Computed values

1. thermal ALD of HfSi on Si-terminated HfSi(210) (axes b < c < a) from Hf(N(CH3)2)3Cp, then Si3H8, doses: 10 Pa for 2 s then 100 Pa for 10 s, with 5 s purges: a mean-field microkinetic model on RPBE//rev-vdW-DF2 (worse than guessing on published processes) (remark: this model missed its lab check; the model has no sink for the precursor's carbon, so any that stays limits growth; no growth of HfSi; that may be false, as this functional puts deposition too far uphill) net Hf growth per cycle (100 °C) 0.00 atoms/nm², net Si growth per cycle (100 °C) 0.00 atoms/nm², net Hf growth per cycle (200 °C) 0.00 atoms/nm², net Si growth per cycle (200 °C) 0.00 atoms/nm², net Hf growth per cycle (300 °C) 0.00 atoms/nm², net Si growth per cycle (300 °C) 0.00 atoms/nm²